DFT results

G0W0@r²SCAN run on orthorhombic SnO in #31, start: r²SCAN finished: least direct gap by G0W0 from r2SCAN = 3.23 eV, excess of the least direct gap over the band gap by G0W0 from r2SCAN = 0.75 eV [lab value: SnO (P4/nmm): smallest direct gap = 2.27 eV]
G0W0@r²SCAN run on FeSbSe in P21/c, start: r²SCAN finished: least direct gap by G0W0 from r2SCAN = 0.85 eV, excess of the least direct gap over the band gap by G0W0 from r2SCAN = 0.02 eV
G0W0@r²SCAN run on HfSiO4 in I41/amd, start: r²SCAN finished: least direct gap by G0W0 from r2SCAN = 8.58 eV, excess of the least direct gap over the band gap by G0W0 from r2SCAN = 0.36 eV
G0W0@r²SCAN run on CuAu-ordered In0.5Al0.5As, start: r²SCAN finished: least direct gap by G0W0 from r2SCAN = 1.72 eV, excess of the least direct gap over the band gap by G0W0 from r2SCAN = 0.00 eV